Calculated properties

rock-salt ScSe (Fm-3m) / r²SCAN+rVV10 / density of states N(E) averaged over approximately E_F ± 0.2 eV: 0.596 states/eV per atom / ⟨v_F⟩: 6.721 10⁵ m/s